First-principles data

## Ti5Si3 (I4/mcm), neutral Ti vacancy (14-fold site), 32-atom cell
HSE03 results
DOS within ~0.4 eV of EF: 0.765 states/eV per atom

## monoclinic In5NP2Sb2 (Cm, #8)
DFT (LDA) results
DOS within ~0.4 eV of EF: 0.125 states/eV per atom

## Pt2TeSe (P-6m2)
mBEEF results
DOS within ~0.4 eV of EF: 0.524 states/eV per atom
energy relative to the composition-weighted average of PtTe and PtSe in their P63/mmc forms: 1.288 meV per atom

## monoclinic Al5CoCu3 (C2, #5), mercury-for-aluminum substitution (Hg_Al) (next to 4 Cu), on 1 of 20 sublattice sites
DFT-PBEsol results
DOS within ~0.4 eV of EF: 0.569 states/eV per atom
spin polarisation of the electronic states near the Fermi level: -32.11 %
net spin magnetization integrated over the cell: 3.666 Bohr magnetons
maximum site-projected spin moment: 1.015 Bohr magnetons

## trigonal Al2C2Ta3Zr (P3m1, #156), neutral missing zirconium atom (v_Zr), 32-atom simulation cell
DFT-PBEsol results
DOS within ~0.4 eV of EF: 0.345 states/eV per atom

## tetragonal Al3CuPt2 (P-4m2, #115), lead-for-aluminum substitution (Pb_Al) (next to 4 Pt), on 1 of 12 sublattice sites
r²SCAN+rVV10 results
DOS within ~0.4 eV of EF: 0.377 states/eV per atom

## hexagonal CNNb2 (P-6m2, #187)
r²SCAN+D3(BJ)-ATM results
DOS within ~0.4 eV of EF: 0.472 states/eV per atom

## monoclinic Ge3Ni2SnSr2 (Cm, #8)
DFT (LDA) results
DOS within ~0.4 eV of EF: 0.504 states/eV per atom

## Ge5Si2C9 (Pm), Li substituting for Si (next to 1 C), 25% Li
DFT-r2SCAN results
DOS within ~0.4 eV of EF: 0.142 states/eV per atom

## rhombohedral C5N3Zr8 (R-3m, #166), phosphorus-for-carbon substitution (P_C) (site 1 of 3), x_P = 10%
rMS-RPBEl results
DOS within ~0.4 eV of EF: 0.244 states/eV per atom

## L12 MnNi3 (Pm-3m, #221), rhenium-for-nickel substitution (Re_Ni), on 1 of 24 sublattice sites
mBEEF results
remark: doubtful
DOS within ~0.4 eV of EF: 0.607 states/eV per atom
spin polarisation of the electronic states near the Fermi level: -19.00 %
net spin magnetization integrated over the cell: 41.37 Bohr magnetons
maximum site-projected spin moment: 3.623 Bohr magnetons

## tetragonal Au4GaSr2Zn3 (P-4m2, #115)
DFT-r2SCAN results
DOS within ~0.4 eV of EF: 0.396 states/eV per atom

## LaCu4AsP2 (P4/nmm), neutral P-on-Cu antisite, 32-atom cell
DFT-HSE06 results
DOS within ~0.4 eV of EF: 0.156 states/eV per atom

## trigonal CGaNbTi (P-3m1, #164), neutral niobium-on-gallium antisite (Nb_Ga), 32-atom simulation cell
DFT-r2SCAN results
DOS within ~0.4 eV of EF: 0.427 states/eV per atom

## tetragonal Al5Pd (I4/mcm, #140), cadmium-for-aluminum substitution (Cd_Al) (9-fold site), on 1 of 40 sublattice sites
BEEF-vdW results
DOS within ~0.4 eV of EF: 0.300 states/eV per atom

## orthorhombic Cu4GaGe (Imma, #74), platinum-for-copper substitution (Pt_Cu) (next to 7 Cu, 4 Ga and 1 Ge), x_Pt = 12.5%
DFT-r2SCAN results
remark: doubtful: the cells may differ in a second way, such as a distortion that only some of them made, so their differences needn't come from the stated change
DOS within ~0.4 eV of EF: 0.241 states/eV per atom

## cubic Al12Mo (Im-3, #204), neutral interstitial aluminum (Al_i), 52-atom simulation cell
DFT-r2SCAN results
remark: doubtful
DOS within ~0.4 eV of EF: 0.299 states/eV per atom

## trigonal Se5SnTe5Zr4 (P3m1, #156), antimony-for-tellurium substitution (Sb_Te) (site 5 of 5), on 1 of 15 sublattice sites
rVV10 results
DOS within ~0.4 eV of EF: 0.381 states/eV per atom

## Sr2CoO2Cl2 (I4/mmm), Cu substituting for Co, 1 in 5
WC results
DOS within ~0.4 eV of EF: 0.368 states/eV per atom
spin polarisation of the electronic states near the Fermi level: -76.54 %
net spin magnetization integrated over the cell: 10 Bohr magnetons
maximum site-projected spin moment: 2.202 Bohr magnetons

## monoclinic Mo2Ta2W3 (C2/m, #12), neutral tantalum-on-tungsten antisite (Ta_W) (14-fold site), 28-atom simulation cell
OFR2 results
DOS within ~0.4 eV of EF: 0.567 states/eV per atom

## Nb4AlC2 (Cmcm), Sn substituting for Al, 1 in 4
DFT-r2SCAN results
DOS within ~0.4 eV of EF: 0.420 states/eV per atom

## Nb2Ni2GeSi (Pmc21)
OFR2 results
DOS within ~0.4 eV of EF: 0.622 states/eV per atom

## In3GaP2Sb2 (R3m), Zn substituting for Ga, 1 in 4
r²SCAN+SOC results
DOS within ~0.4 eV of EF: 0.116 states/eV per atom

## Ir2Si (Pnma), As substituting for Si, 1 in 8
DFT-HSE06 results
DOS within ~0.4 eV of EF: 0.360 states/eV per atom

## L21 Co2GaHf, neutral cobalt-on-hafnium antisite (Co_Hf), 32-atom simulation cell
r²SCAN+rVV10 results
DOS within ~0.4 eV of EF: 0.417 states/eV per atom
spin polarisation of the electronic states near the Fermi level: 37.70 %
net spin magnetization integrated over the cell: 13.05 Bohr magnetons
maximum site-projected spin moment: 2.200 Bohr magnetons

## Mg15PbGe8 (I-4m2)
DFT-PBEsol results
DOS within ~0.4 eV of EF: 0.281 states/eV per atom

## Y2IrNi (P4/mmm)
DFT-PBEsol results
DOS within ~0.4 eV of EF: 0.538 states/eV per atom

## hexagonal Ge3Y5 (P6_3/mcm, #193), tin-for-germanium substitution (Sn_Ge), on 1 of 12 sublattice sites
DFT-HSE06 results
DOS within ~0.4 eV of EF: 0.420 states/eV per atom

## Be12W (I4/mmm), neutral W vacancy, 52-atom cell
DFT (LDA) results
DOS within ~0.4 eV of EF: 0.168 states/eV per atom

## La2Pd4AgGa3 (P-4m2)
DFT-PBEsol results
remark: doubtful: the k-mesh, or the interpolation on it, may be too coarse
DOS within ~0.4 eV of EF: 0.574 states/eV per atom

## delafossite CuFeO2 (R-3m), Mn substituting for Fe, 1 in 7
MS0 results
DOS within ~0.4 eV of EF: 0.283 states/eV per atom
spin polarisation of the electronic states near the Fermi level: -92.94 %
net spin magnetization integrated over the cell: 32 Bohr magnetons
maximum site-projected spin moment: 4.065 Bohr magnetons

## tetragonal Al2GaY (P4/mmm, #123)
DFT (LDA) results
DOS within ~0.4 eV of EF: 0.346 states/eV per atom